Simulation summary

hybrid DFT (HSE06) run on bixbyite diindium trioxide, C_O, q = +4, off-site relaxation to a geometry resembling C_i + neighboring vacancy finished: C–In distance (5th nearest In among the neighbors of C and of its original site) = 4.59 angstrom